Computed values

AlMo6Pt (Pm-3) by PBEsol (remark: without LO-TO splitting) → highest Γ-point phonon frequency 336 cm⁻¹